First-principles data

Na2Be4(B2O5)(BO3)2 (P1), geometry optimized with r2SCAN by r²SCAN with spin-orbit coupling → calculated bandgap energy 5.65 eV